Simulation summary

compound	symmetry	case	functional	formation energy [eV]
orthorhombic ZrNbMo	Imma	neutral antisite Mo on the Zr sublattice, relative to the pure elements, supercell of 36 atoms	PET-OMat-S (machine-learned potential)	1.11
HfTi4Se8Te2	P-3m1	neutral Te interstitial, 45-atom cell, from the pure elements	r2SCAN+D3(BJ)	2.34